Computed values

r2SCAN+rVV10 run on NiZr2S4 (space group #164) finished: formation energy = -1.57 eV per atom
constrained RPA (on PBEsol's bands without spin) run on tondiite Cu3Mg(OH)6Cl2 finished: repulsion U in the frontier d bands by constrained RPA = 2.6 eV, ratio U/W of the frontier d bands by constrained RPA = 2.16, ratio of the cost of moving an electron between two ions to its orbitals' spread by hopping = 1.95
r2SCAN meta-GGA run on Th3Sn2C (space group P4/mbm), no spin finished: bulk modulus = 93 GPa
r2SCAN+rVV10 run on CuHgPS4 (space group #82) finished: volume = 20.1 Å³ per atom
r2SCAN+U run on SrCoGe2O6 (space group #146) finished: density = 4.98 g/cm³, energy above competing phases = 37 meV/atom
r2SCAN meta-GGA run on Na2SnF6 (space group P42/mnm) finished: net magnetic moment = 0.00 μB per atom
r2SCAN+U run on Co3OF4 (space group Cmcm) finished: volume = 12.6 Å³ per atom
r2SCANh run on ThNH (space group #166) finished: net magnetic moment = 0.00 μB per atom